First-principles data

[HSE06 (partly with r²SCAN force constants) + T-matrix and Boltzmann transport] bixbyite indium sesquioxide (space group Ia-3), germanium substituting for indium, In(S6) site, q = +1, without phonon-carrier scattering (remark: the same calculation in r2SCAN missed its lab check on dopants that give free carriers; the defect's scattering is probably a little low): critical defect concentration for a 10% drop in κL at 300 K = 2.9e+20 cm⁻³